According to binary-encounter-Bethe (BEB) theory on G0W0 levels//ωB97X-D3(BJ), gaseous HfS2 (name: hafnium disulfide) (remark: not checked against measurements) has a 70 eV total electron ionisation (EI) cross-section of 14.8 Å², a 100 eV total electron ionisation (EI) cross-section of 13.5 Å², a 200 eV total electron ionisation (EI) cross-section of 9.85 Å², a 500 eV total electron ionisation (EI) cross-section of 5.44 Å² and a 1000 eV total electron ionisation (EI) cross-section of 3.22 Å².
At the rev-vdW-DF2 level, SiH2I2 adsorbed on Ru/Si-terminated CsCl-type RuSi(110) precovered with 16.5 Ru per nm² (0.97 nm² cell) (remark: this method missed its lab check on clean surfaces; the program warned about an electronic state; an adsorbed state may be short-lived; it may split as it lands; it binds differently on the clean surface) shows a change in adsorption energy relative to the clean surface (positive = weaker binding) of 0.33 eV.
According to DFT (PBEsol), Ir migration along the hcp Ru (10-12)[1-210] symmetric tilt GB (remark: the same calculation in r2SCAN missed its lab check) has a solute segregation energy from the preferred site in bulk ruthenium (negative for binding) of 0.03 eV.
According to HSE06-D3(BJ)//r2SCAN+rVV10, the etch reaction MgO(s) + 2 HCl(g) + 2 CH3CN(g) → MgCl2(CH3CN)2(g) + H2O(g) of MgO bulk phase in Fm-3m (remark: only r2SCAN+rVV10 has a lab check's verdict) has a ΔE_rxn per atom removed (overall reaction) of -0.27 eV.
According to LAK on r2SCAN geometries, an In atom (bonded to 5 O; to 6 O without the defect; 2.51 Å from the defect) at an O vacancy holding two H (charge +2; as one H on metal and a hydroxyl; the missing O was bonded to 4 In; nearest metals In at 2.2 Å, In at 2.2 Å, In at 2.2 Å, In at 2.7 Å and In at 3.8 Å) in amorphous In-Ga-O with In:Ga = 3:1 (remark: such values missed their lab check, which had only other elements; a learned potential made the glass) has a nuclear quadrupole interaction constant C_Q(¹¹⁵In) of 299 MHz.
According to rev-vdW-DF2, CH3OH(ads) → CH3O(ads) + H(ads) on Mo(321) at a PhEt precoverage of 1.2 nm⁻² (1.67 nm² cell, PhEt: ethylbenzene) (remark: this method missed its lab check on clean surfaces' barriers) has an intrinsic activation energy of the surface step, from the adsorbed reactant of 0.25 eV and a reverse barrier referenced to the products adsorbed separately of 2.10 eV.
At the hybrid DFT (HSE06) level, interstitial O atom in the vicinity of the a-Al2O3/a-InGaZn4O7 interface (d = 4.4 Å from interface 1 into a-Al2O3, bonding: 3 Al (q = +2), 4 Al (q = -2)) (remark: one site in one model; a metastable level; the defect moves or rebonds away from this site; this method missed its lab check; includes rebonding) shows a ΔQ between the relaxed geometries of charge states 0 and -1 of 20.7 amu^½ Å.
At the hybrid DFT (HSE06) level, Cd incorporated on the Ti sublattice (CdTi) in rhombohedral BTO (remark: a further charge may be stable) shows a most positive thermodynamically stable charge state of 0.00 e and a lower end of the stable charge-state range of -2 e.